{"compound": "Ca3SnF2", "space_group": "Cmcm, No. 63", "system": "at 1 GPa", "method": "PBEsol", "volume [Å³/atom]": 22}
{"compound": "KAcCl4", "space_group": "Fd-3m, No. 227", "method": "MACE-MPA-0 (machine-learned potential)", "volume [Å³/atom]": 33}
{"compound": "Zr4NiGaN2", "space_group": "P-6m2, No. 187", "system": "+1.5% biaxial strain in the (0001) plane", "method": "PBEsol", "volume [Å³/atom]": 15}
{"compound": "Ti4PdCu", "space_group": "P4/mmm, No. 123", "method": "r2SCAN", "volume [Å³/atom]": 16}